Ge(100)-(2×1), with one H on each dimer atom, after replacing 6.3 H per nm² by Br, removal of one surface atom as GeBr(g), 1.28 nm² cell by RPBE//r2SCAN+rVV10 (remark: not checked against measurements; an upper bound) → ΔE_removal at the most favorable site found, with any ligands drawn from the surface 3.20 eV